* Si, Au-Sn pair (AuSi–SnSi), charge 0, spin 1/2, about Cs symmetry, nucleus: Au with 3 Si at 2.36 to 2.40 Å and 1 Sn at 2.67 Å, part of the defect, 2.4 Å from the atom with the most spin: HSE Voronoi atomic spin population ρ 0.174 electrons, site-projected net spin of s character (PAW sphere) -0.002 electrons, p-orbital spin population in the atom's PAW sphere 0.084 electrons, d-orbital spin population in the atom's PAW sphere 0.035 electrons
* monoclinic HfO2 (P21/c), Y on Hf's site next to interstitial Cu, charge -1, spin 1/2, about C1 symmetry, nucleus: Y with 7 O at 2.17 to 2.33 Å, part of the defect, 3.39 Å from the atom with the most spin: HSE (remark: this charge is never the stable one) Voronoi atomic spin population ρ 0.000 electrons
* ordered Hf0.5Zr0.5O2 (Pc), Sc-W pair (ScHf–WHf), polar orthorhombic phase, Hf and Zr in alternate (001) planes, charge 0, spin 1/2, about C1 symmetry, nucleus: Zr with 7 O at 2.03 to 2.25 Å, 3.47 Å from the atom with the most spin: DD-PBE0 on HSE06 geometries Voronoi atomic spin population ρ 0.003 electrons
* zinc-blende GaAs (F-43m), Ga on As's site next to interstitial H, charge 0, spin 1/2, about Cs symmetry, nucleus: Ga with 1 H at 1.69 Å and 3 Ga at 2.37 to 2.57 Å, part of the defect and with the most spin: HSE Voronoi atomic spin population ρ 0.221 electrons, site-projected net spin of s character (PAW sphere) 0.001 electrons, p-orbital spin population in the atom's PAW sphere 0.200 electrons, d-orbital spin population in the atom's PAW sphere 0.011 electrons
* zinc-blende InP (F-43m), P on In's site, charge +1, spin 1/2, about C3v symmetry, nucleus: In with 4 P at 2.55 to 2.57 Å, 2.57 Å from the atom with the most spin, mean of 3 alike: HSE (remark: its structure isn't quite that of the measured centre) Voronoi atomic spin population ρ 0.018 electrons, p-orbital spin population in the atom's PAW sphere 0.004 electrons, d-orbital spin population in the atom's PAW sphere 0.007 electrons
* 4H-SiC, F-Sc pair (FC–ScSi), 4H polytype, charge +1, spin 1/2, on the hexagonal site of C and the quasi-cubic site of Si, about Cs symmetry, nucleus: Si with 4 C at 1.87 to 1.90 Å, 2.92 Å from the atom with the most spin, mean of 2 alike: DD-PBE0 on HSE06 geometries Voronoi atomic spin population ρ 0.019 electrons
* hexagonal La2O3 (P-3m1), F on O's site next to a vacancy of O, charge -2, spin 3/2, on the O site with 6 La at a mean 2.73 Å and the O site with 4 La at a mean 2.39 Å, about Cs symmetry, nucleus: La with 5 O at 2.35 to 3.02 Å and 1 F at 2.91 Å, with the most spin, mean of 2 alike: r²SCAN on HSE06 geometries (remark: the ground state is unsure) Voronoi atomic spin population ρ 0.390 electrons
* sinoite (Si2N2O), Cr dopant on a Si site (CrSi), charge +1, spin 1/2, about C1 symmetry, nucleus: Cr with 1 O at 1.70 Å and 3 N at 1.75 to 1.77 Å, part of the defect and with the most spin: DD-PBE0 on HSE06 geometries Voronoi atomic spin population ρ 1.173 electrons
* bixbyite Y2O3, Ge-N pair (GeY–NO), charge +1, spin 1/2, on the Y site with 6 O at a mean 2.28 Å, about C1 symmetry, nucleus: Y with 5 O at 2.18 to 2.34 Å and 1 N at 2.61 Å, 2.61 Å from the atom with the most spin: DD-PBE0 on HSE06 geometries Voronoi atomic spin population ρ 0.012 electrons
* AlN, Li-Sc pair (LiAl–ScAl), charge +1, spin 3/2, about Cs symmetry, nucleus: Sc with 4 N at 2.03 to 2.08 Å, part of the defect, 3.02 Å from the atom with the most spin: HSE Voronoi atomic spin population ρ -0.001 electrons, p-orbital spin population in the atom's PAW sphere 0.002 electrons
* BN (F-43m), C-vacancy pair (CN–VB), charge 0, spin 1, about C3v symmetry, nucleus: B with 4 N at 1.53 to 1.58 Å, 1.53 Å from the atom with the most spin, mean of 6 alike: r²SCAN on HSE06 geometries Voronoi atomic spin population ρ -0.005 electrons
* monoclinic ZrO2 (P2_1/c), Sc-Ta pair (ScZr–TaZr), charge -1, spin 1/2, about C1 symmetry, nucleus: Zr with 7 O at 2.06 to 2.26 Å, 3.47 Å from the atom with the most spin: DD-PBE0 on HSE06 geometries Voronoi atomic spin population ρ 0.015 electrons